Calculated properties

## VHfSSe<sub>3</sub> (No. 156), uniaxial [11-20] strain of +2%
PBE+D3(BJ) results
average transverse strain: -0.448 %